DFT results

DFT-PBEsol predicts that tetragonal Ba4LaO5 in No. 79 has an E_form of -2.69 eV/atom.